A free-standing 2D crystal of molybdenum disulfide (uniaxial strain εyy = +0.5%, y in-plane and ⊥ shortest lattice vector) was studied in GGA-PBE (remark: without LO-TO splitting), where its highest optical phonon frequency at Γ equals 458 cm⁻¹.
Within PET-OMAD-S+D3(BJ) (machine-learned potential), Mo3 S8 W1 (Pmm2) is found to have a volume per atom of 16.3 Å³/atom.
Within GGA-PBE, C3 Si2 Sn1 (P3m1) (biaxially strained by -2% in the (0001) plane) is found to have a lowest optical phonon frequency at Γ (imaginary shown as negative) of 119.6 cm⁻¹.
Within PET-OMat-S (machine-learned potential), N8 Si3 Zr3 (R-3m) is found to have a VRH shear modulus G of 61.34 GPa, a polycrystalline Young's modulus (Hill) of 167.7 GPa, an elastic stiffness c11 of 288.7 GPa, an elastic stiffness c12 of 180.1 GPa, an elastic stiffness c13 of 138.6 GPa and an elastic stiffness c33 of 405.0 GPa.
Within SevenNet-l3i5 (machine-learned potential), Nb3 Se8 Ti1 (C2/m) is found to have a compression modulus of 65 GPa.
As2 Nb5 P4 Ta1 (Imm2) ((001) biaxial strain, ε∥ = +1%, ε⊥ = 0) was studied in SevenNet-l3i5 (machine-learned potential), where its strain energy equals 4.877 meV per atom and its direction-averaged in-plane stress σip (positive for tension) equals 4.562 GPa.
Within GW (G₀W₀@PBE), Br1 Cs1 Ge1 I2 (Pmmm) is found to have a calculated band gap Eg of 2.29 eV.
lacunar spinel V4GeS8 was studied in HSE, where its maximum atom-resolved spin moment equals 1.260 μB. Experimentally, V4GeS8 (F-43m) has an ordered moment of 0.5 μB (for V, neutron diffraction).
Within GGA-PBEsol, tellurium-I ((10-10) biaxial strain, ε∥ = +1.5%, ε⊥ = 0) is found to have a strain energy of 4.247 meV per atom and a direction-averaged in-plane stress σip (positive for tension) of 1.287 GPa.
Within GGA-PBE, a free-standing 2D crystal of S1 Se1 Zr1 (remark: doubtful) is found to have a conduction band minimum below the vacuum level of 5.10 eV.
Within r²SCAN, Al2 B4 N5 P1 (P3m1) is found to have a calculated band gap Eg of 0.00 eV.
Cr1 Ir3 O6 (Cmmm) was studied in PBE+U, where its enthalpy of formation equals -1.23 eV atom⁻¹.